At the rVV10 level, Hf5WMo2N8 (space group Pm) (remark: doubtful: it includes the strain energy of another functional's geometry) shows an excess enthalpy over a mechanical mixture of Pmn21 W3MoN4 and Pmn21 Hf3MoN4 of -76.88 meV per atom.